Simulation summary

formula & space group & functional & computed electronic band gap [eV] & experimental value \\
\hline
In2GaAlP4 & P-4m2 & GW (G₀W₀@PBE) & 1.78 & Al0.25Ga0.25In0.5P (alloy, F-43m): band gap 2.25 eV (disordered alloy, at direct-indirect crossover composition) \\